LAK on r2SCAN geometries run on amorphous In2O3 (a-In2O3), O atom (neighbours In at 2.08 Å (which has 5 O), In at 2.12 Å (3 O), In at 2.15 Å (6 O); 2.79 Å from the defect) at an O vacancy (charge 0; the missing O was bonded to 3 In; nearest metals In at 1.8 Å, In at 2.0 Å, In at 2.6 Å, In at 3.5 Å and In at 3.8 Å) (remark: such values missed their lab check; a learned potential made the glass; the structure isn't a minimum in HSE06) finished: NQCC C_Q for ¹⁷O = 4.56 MHz, quadrupolar asymmetry parameter η_Q = 0.28
LAK on r2SCAN geometries run on amorphous In-Ga oxide (In:Ga = 2:1), O atom (bonded to 2 In and 1 Ga at 1.83 to 2.16 Å), defect-free, quenched sample 5 (remark: such values missed their lab check; a learned potential made the glass) finished: NQCC C_Q for ¹⁷O = 4.89 MHz
LAK on r2SCAN geometries run on amorphous In-Ga-Zn oxide (In:Ga:Zn = 2:1:2), O atom (neighbours Ga at 1.87 Å (which has 4 O), Zn at 2.01 Å (5 O), In at 2.16 Å (5 O); 2.61 Å from the defect) at interstitial H (charge -1; as H on metal; nearest metals Zn at 1.6 Å, Ga at 1.8 Å, In at 2.8 Å, In at 3.1 Å and In at 3.3 Å) (remark: such values missed their lab check; a learned potential made the glass; usually not the lowest form at this charge) finished: NQCC C_Q for ¹⁷O = -4.20 MHz, quadrupolar asymmetry parameter η_Q = 0.87
LAK on r2SCAN geometries run on amorphous phase of In-Ga-Zn-O with 2:3:1 cation stoichiometry, O atom (bonded to 1 In, 1 Ga and 2 Zn at 1.85 to 2.19 Å), defect-free, quenched sample 3 (remark: such values missed their lab check; a learned potential made the glass) finished: NQCC C_Q for ¹⁷O = -2.76 MHz
r2SCAN with semicore states run on amorphous In-Zn oxide (In:Zn = 2:1), O atom (bonded to 3 In and 1 Zn at 2.10 to 2.23 Å), defect-free, quenched sample 3 (remark: such values missed their lab check; a learned potential made the glass) finished: NQCC C_Q for ¹⁷O = -2.14 MHz
r2SCAN with semicore states run on amorphous indium gallium oxide with an atomic In:Ga ratio of 1:5, O atom (bonded to 4 Ga at 1.90 to 2.08 Å), defect-free, quenched sample 7 (remark: such values missed their lab check; a learned potential made the glass) finished: NQCC C_Q for ¹⁷O = 2.30 MHz
LAK on r2SCAN geometries run on amorphous In-Ga-Zn oxide (In:Ga:Zn = 1:1:4), O atom (bonded to 1 In, 1 Ga and 2 Zn; 3.83 Å from the defect) at an O vacancy (charge 0; the missing O was bonded to 2 Ga and 2 Zn; nearest metals Ga at 1.5 Å, Ga at 1.6 Å, Zn at 2.5 Å, Zn at 2.8 Å and Zn at 3.3 Å) (remark: such values missed their lab check; a learned potential made the glass; includes a lasting rearrangement of the glass) finished: NQCC C_Q for ¹⁷O = -3.17 MHz
HSE06 on r2SCAN geometries run on amorphous gallium zinc oxide with an atomic Ga:Zn ratio of 1:1, O atom (bonded to 2 Ga and 1 Zn; 2.48 Å from the defect) at interstitial H (charge -1; as H on metal; nearest metals Zn at 1.6 Å, Ga at 1.8 Å, Zn at 2.4 Å, Ga at 3.0 Å and Zn at 3.1 Å) (remark: such values missed their lab check; a learned potential made the glass; usually not the lowest form at this charge) finished: NQCC C_Q for ¹⁷O = 4.73 MHz
LAK on r2SCAN geometries run on amorphous phase of In-Ga-Zn-O with 1:4:1 cation stoichiometry, O atom (bonded to 3 Ga; 3.73 Å from the defect) at interstitial H (charge +1; as a hydroxyl; nearest metals Ga at 2.4 Å, Ga at 2.4 Å, Zn at 2.4 Å, Ga at 2.8 Å and Zn at 3.1 Å) (remark: such values missed their lab check; a learned potential made the glass; the sign means little, as η is near 1) finished: NQCC C_Q for ¹⁷O = 3.09 MHz
HSE06 on r2SCAN geometries run on amorphous phase of In-Ga-Zn-O with 3:1:2 cation stoichiometry, O atom (neighbours Ga at 1.90 Å (which has 4 O), Zn at 2.06 Å (4 O), In at 2.10 Å (6 O), In at 2.45 Å (6 O); 3.74 Å from the defect) at interstitial H (charge -1; as H on metal; nearest metals Zn at 1.7 Å, In at 1.8 Å, In at 2.8 Å, In at 2.8 Å and Ga at 3.4 Å) (remark: such values missed their lab check; a learned potential made the glass; usually not the lowest form at this charge) finished: NQCC C_Q for ¹⁷O = 3.34 MHz, quadrupolar asymmetry parameter η_Q = 0.42
HSE06 on r2SCAN geometries run on amorphous indium zinc oxide with an atomic In:Zn ratio of 1:1, O atom (bonded to 1 In and 3 Zn; 3.43 Å from the defect) (the higher in coupling of 2 such) at an O vacancy holding one H (charge -1; as H on metal; the missing O was bonded to 1 In and 2 Zn; nearest metals Zn at 1.7 Å, In at 1.9 Å, Zn at 2.0 Å, Zn at 3.1 Å and Zn at 3.4 Å) (remark: such values missed their lab check; a learned potential made the glass; it may ionize in a larger cell; metals trap two of the electrons, and in HSE06 such forms are almost never as stable as charge +1) finished: NQCC C_Q for ¹⁷O = 2.02 MHz
LAK on r2SCAN geometries run on amorphous indium zinc oxide with an atomic In:Zn ratio of 1:3, O atom (bonded to 1 In and 3 Zn at 1.96 to 2.47 Å), defect-free, quenched sample 5 (remark: such values missed their lab check; a learned potential made the glass) finished: NQCC C_Q for ¹⁷O = -2.25 MHz
r2SCAN meta-GGA run on amorphous phase of In-Ga-Zn-O with 2:1:3 cation stoichiometry, O atom (bonded to 2 Ga and 1 Zn; 3.09 Å from the defect) at an O vacancy (charge 0; the missing O was bonded to 2 In and 2 Zn; nearest metals In at 1.3 Å, Zn at 2.1 Å, In at 2.4 Å, Zn at 3.1 Å and Zn at 3.1 Å) (remark: such values missed their lab check; a learned potential made the glass) finished: NQCC C_Q for ¹⁷O = 4.95 MHz, quadrupolar asymmetry parameter η_Q = 0.75
r2SCAN meta-GGA run on amorphous indium zinc oxide with an atomic In:Zn ratio of 5:1, O atom (bonded to 2 In and 2 Zn; 2.26 Å from the defect) at interstitial H (charge -1; as a hydroxyl; nearest metals Zn at 2.5 Å, Zn at 2.7 Å, In at 2.8 Å, In at 2.8 Å and In at 2.9 Å) (remark: such values missed their lab check; a learned potential made the glass; it may ionize in a larger cell; metals trap two of the electrons, and in HSE06 such forms are almost never as stable as charge +1) finished: NQCC C_Q for ¹⁷O = 4.13 MHz, quadrupolar asymmetry parameter η_Q = 0.04
HSE06 on r2SCAN geometries run on amorphous indium gallium oxide with an atomic In:Ga ratio of 1:1, O atom (bonded to 1 In and 2 Ga; 2.71 Å from the defect) at an O vacancy (charge 0; the missing O was bonded to 3 In and 1 Ga; nearest metals Ga at 1.6 Å, In at 2.1 Å, In at 2.6 Å, In at 2.6 Å and Ga at 3.6 Å) (remark: such values missed their lab check; a learned potential made the glass) finished: NQCC C_Q for ¹⁷O = 5.10 MHz
LAK on r2SCAN geometries run on amorphous indium zinc oxide with an atomic In:Zn ratio of 1:2, O atom (bonded to 4 Zn at 1.95 to 2.04 Å), defect-free, quenched sample 5 (remark: such values missed their lab check; a learned potential made the glass) finished: NQCC C_Q for ¹⁷O = 2.67 MHz
r2SCAN meta-GGA run on amorphous phase of In-Ga-Zn-O with 4:1:1 cation stoichiometry, O atom (bonded to 2 In and 1 Ga; 3.20 Å from the defect) at interstitial H (charge -1; as H on metal; nearest metals In at 1.8 Å, In at 3.1 Å, In at 3.4 Å, In at 3.5 Å and In at 3.5 Å) (remark: such values missed their lab check; a learned potential made the glass; usually not the lowest form at this charge) finished: NQCC C_Q for ¹⁷O = 5.13 MHz, quadrupolar asymmetry parameter η_Q = 0.62
LAK on r2SCAN geometries run on amorphous gallium zinc oxide with an atomic Ga:Zn ratio of 2:1, O atom (bonded to 1 Ga and 3 Zn at 1.81 to 2.46 Å), defect-free, quenched sample 7 (remark: such values missed their lab check; a learned potential made the glass) finished: NQCC C_Q for ¹⁷O = 3.58 MHz
r2SCAN meta-GGA run on amorphous phase of In-Ga-Zn-O with 5:1:3 cation stoichiometry, O atom (bonded to 3 In and 1 Zn; 2.76 Å from the defect) at an O vacancy holding one H (charge -1; as H on metal; the missing O was bonded to 2 In and 2 Zn; nearest metals Zn at 1.7 Å, Zn at 2.0 Å, In at 2.3 Å, In at 2.4 Å and Ga at 3.5 Å) (remark: such values missed their lab check; a learned potential made the glass; it may ionize in a larger cell; metals trap two of the electrons, and in HSE06 such forms are almost never as stable as charge +1) finished: NQCC C_Q for ¹⁷O = 5.52 MHz, quadrupolar asymmetry parameter η_Q = 0.24
LAK on r2SCAN geometries run on amorphous phase of In-Ga-Zn-O with 5:1:6 cation stoichiometry, O atom (bonded to 2 In and 3 Zn; to 2 In and 4 Zn without the defect; 2.59 Å from the defect) at interstitial H (charge +1; as a hydroxyl; nearest metals Zn at 2.2 Å, In at 2.5 Å, Zn at 2.5 Å, In at 2.5 Å and In at 2.6 Å) (remark: such values missed their lab check; a learned potential made the glass) finished: NQCC C_Q for ¹⁷O = 2.86 MHz
r2SCAN meta-GGA run on amorphous indium zinc oxide with an atomic In:Zn ratio of 1:5, O atom (bonded to 1 In and 3 Zn; 1.66 Å from the defect) at interstitial H (charge -1; as a hydroxyl; nearest metals Zn at 2.4 Å, Zn at 2.4 Å, Zn at 2.7 Å, Zn at 2.7 Å and Zn at 3.0 Å) (remark: such values missed their lab check; a learned potential made the glass; it may ionize in a larger cell; metals trap two of the electrons, and in HSE06 such forms are almost never as stable as charge +1; includes a lasting rearrangement of the glass) finished: NQCC C_Q for ¹⁷O = 2.00 MHz, quadrupolar asymmetry parameter η_Q = 0.73
LAK on r2SCAN geometries run on amorphous phase of In-Ga-Zn-O with 1:2:1 cation stoichiometry, O atom (bonded to 1 In and 2 Ga at 1.84 to 2.06 Å), defect-free, quenched sample 8 (remark: such values missed their lab check; a learned potential made the glass) finished: NQCC C_Q for ¹⁷O = 4.65 MHz
HSE06 on r2SCAN geometries run on amorphous phase of In-Ga-Zn-O with 1:3:2 cation stoichiometry, O atom (bonded to 2 Ga and 1 Zn; 3.83 Å from the defect) at an O vacancy (charge 0; the missing O was bonded to 2 Ga and 1 Zn; nearest metals Ga at 1.5 Å, Ga at 1.6 Å, Zn at 1.9 Å, Ga at 3.5 Å and Zn at 3.5 Å) (remark: such values missed their lab check; a learned potential made the glass) finished: NQCC C_Q for ¹⁷O = -3.59 MHz
r2SCAN meta-GGA run on amorphous In-Ga-Zn oxide (In:Ga:Zn = 1:3:6), O atom (bonded to 1 In, 1 Ga and 2 Zn; 3.97 Å from the defect) at interstitial H (charge -1; as H on metal; nearest metals Zn at 1.6 Å, Zn at 1.8 Å, Zn at 2.6 Å, Ga at 2.9 Å and Ga at 3.4 Å) (remark: such values missed their lab check; a learned potential made the glass; usually not the lowest form at this charge; includes a lasting rearrangement of the glass) finished: NQCC C_Q for ¹⁷O = 4.34 MHz, quadrupolar asymmetry parameter η_Q = 0.84
LAK on r2SCAN geometries run on amorphous phase of In-Ga-Zn-O with 10:1:1 cation stoichiometry, O atom (bonded to 2 In and 1 Ga; to 3 In and 1 Ga without the defect; 2.56 Å from the defect) at an O vacancy (charge +2; the missing O was bonded to 3 In and 1 Ga; nearest metals Ga at 2.2 Å, In at 2.3 Å, In at 2.8 Å and Ga at 3.9 Å) (remark: such values missed their lab check; a learned potential made the glass; includes a lasting rearrangement of the glass) finished: NQCC C_Q for ¹⁷O = 4.85 MHz
r2SCAN meta-GGA run on amorphous Ga-Zn oxide (Ga:Zn = 1:2), O atom (bonded to 1 Ga and 3 Zn; 3.43 Å from the defect) at an O vacancy with one H 2.4 Å away (charge -1; as H on metal; the missing O was bonded to 1 Ga and 3 Zn; the metals nearest to the vacant site are Zn at 1.6 Å, Ga at 1.8 Å, Zn at 2.0 Å, Zn at 2.5 Å and Zn at 3.5 Å) (remark: such values missed their lab check; a learned potential made the glass; metals trap two of the electrons, and in HSE06 such forms are almost never as stable as charge +1) finished: NQCC C_Q for ¹⁷O = -3.30 MHz, quadrupolar asymmetry parameter η_Q = 0.63
LAK on r2SCAN geometries run on amorphous gallium zinc oxide with an atomic Ga:Zn ratio of 1:5, O atom (bonded to 1 Ga and 3 Zn at 1.88 to 2.01 Å), defect-free, quenched sample 7 (remark: such values missed their lab check; a learned potential made the glass) finished: NQCC C_Q for ¹⁷O = 1.39 MHz
HSE06 on r2SCAN geometries run on amorphous In-Ga oxide (In:Ga = 3:1), O atom (bonded to 3 In; 3.00 Å from the defect) at an O vacancy with one H 2.3 Å away (charge -1; as H on metal; the missing O was bonded to 3 In; the metals nearest to the vacant site are In at 1.3 Å, In at 2.0 Å, In at 2.5 Å, In at 3.7 Å and In at 3.8 Å) (remark: such values missed their lab check; a learned potential made the glass; the structure isn't a minimum in HSE06; it may ionize in a larger cell; metals trap two of the electrons, and in HSE06 such forms are almost never as stable as charge +1) finished: NQCC C_Q for ¹⁷O = 5.96 MHz
HSE06 on r2SCAN geometries run on amorphous InGaZnO4 (a-InGaZnO4), O atom (bonded to 1 In and 2 Ga; to 1 In, 2 Ga and 1 Zn without the defect; 2.75 Å from the defect) at an O vacancy holding one H (charge -1; as H on metal; the missing O was bonded to 1 In, 1 Ga and 1 Zn; nearest metals Zn at 1.7 Å, In at 1.9 Å, Ga at 2.3 Å, Ga at 2.6 Å and Ga at 3.1 Å) (remark: such values missed their lab check; a learned potential made the glass; it may ionize in a larger cell; metals trap two of the electrons, and in HSE06 such forms are almost never as stable as charge +1) finished: NQCC C_Q for ¹⁷O = 4.92 MHz
r2SCAN meta-GGA run on amorphous phase of In-Ga-Zn-O with 3:2:1 cation stoichiometry, O atom (bonded to 1 In and 2 Ga; to 2 In and 2 Ga without the defect; 2.59 Å from the defect) at interstitial H (charge -1; as a hydroxyl; nearest metals Ga at 2.3 Å, Ga at 2.5 Å, In at 2.6 Å, In at 3.1 Å and In at 3.2 Å) (remark: such values missed their lab check; a learned potential made the glass; metals trap two of the electrons, and in HSE06 such forms are almost never as stable as charge +1; includes a lasting rearrangement of the glass) finished: NQCC C_Q for ¹⁷O = 5.53 MHz, quadrupolar asymmetry parameter η_Q = 0.53
LAK on r2SCAN geometries run on amorphous Ga2O3 (a-Ga2O3), O atom (bonded to 3 Ga at 1.85 to 2.03 Å), defect-free, quenched sample 7 (remark: such values missed their lab check; a learned potential made the glass) finished: NQCC C_Q for ¹⁷O = 5.67 MHz
r2SCAN with semicore states run on amorphous phase of In-Ga-Zn-O with 3:1:1 cation stoichiometry, O atom (bonded to 1 In, 1 Ga and 1 Zn at 1.82 to 2.11 Å), defect-free, quenched sample 7 (remark: such values missed their lab check; a learned potential made the glass) finished: NQCC C_Q for ¹⁷O = 5.17 MHz